DFT results

| compound | system | functional | remark | Arrhenius Ea of the reaction from the adsorbed state at 250 °C [eV] | log10 of the first-order pre-exponential factor for reaction of the adsorbed species in s⁻¹ at 250 °C | base-10 logarithm of the unimolecular rate constant from the adsorbed state in s⁻¹ at 250 °C | base-10 logarithm of the reverse rate coefficient in s⁻¹ at 250 °C | log10 γ (γ = reaction probability per collision) at 250 °C |
|---|---|---|---|---|---|---|---|---|
| amorphous HfO2 with 6.7 OH/nm² | reaction [C3H7O]* + Hf(NMe2)4 → NMe2* + [C3H7O]Hf(NMe2)3 (Hf(NMe2)4 = tetrakis(dimethylamido)hafnium) at a full inhibitor layer of isopropanol (bound by iPrOH + OH* → C3H7O* + H2O; 5.0 per nm²), 1.19 nm² surface unit cell, gas-phase pressure of 10 Pa | transition-state theory on r2SCAN+rVV10 | not checked against measurements; from a constrained structure, not a true saddle; one patch of a glass that a learned potential made; the top may be a constrained point on the way into the layer; with estimated vibrations | 2.58 | 7.5 | -17.3 | -4.8 | -30.4 |